First-principles data

crystal, case, theory, remark, energy of the transition state relative to the neutral passivated site alone and a hole at the valence edge of Si [eV]
Si dangling bond (three Si back bonds) near the interface of HfO2/SiO2/Si(001), "0.4 Å into the Si from interface 1, the upper (001) face of Si against SiO2, total charge +1, reaction: Si-H → bare Si + H in a nearby bond", r2SCAN, one path at one site in one model; the same calculation in HSE06 missed its lab check, 2.40
Si(001)/Si4O5N2 interface, "Si dangling bond (backed by three Si, a model of the Pb1 centre) near the interface, 1.0 Å into the Si from interface 2, total charge +1, reaction: Si-H → bare Si + H in a nearby bond", HSE06, one path at one site in one model; this method missed its lab check, 2.05